Calculated properties

rock-salt CaO, Sr replacing Ca, substitution level 1/27
functional: vdW-DF-cx
remark: doubtful: it includes the strain energy of another functional's geometry
substitution energy: 0.80 eV

In₃Se₄ (R3̄m, no. 166), P replacing Se (3-fold site), substitution level 1/16
functional: r2SCAN+D3(BJ)
substitution energy: 1.36 eV

Ca3MgPd8 (R3m), Ti substituting for Ca (next to 3 Ca, 1 Mg and 12 Pd), 1 in 12
functional: HSE06
remark: doubtful: it includes the strain energy of another functional's geometry
substitution energy: 1.39 eV

Cu₂FeSiS₄ (Pmn2₁, no. 31), Ge replacing Si, substitution level 1/4
functional: r2SCAN+rVV10
substitution energy: 0.91 eV